First-principles data

With r²SCAN, we obtain for CsNi2As6O18 (#8) a largest single-site spin moment (m_max) of 1.920 Bohr magnetons.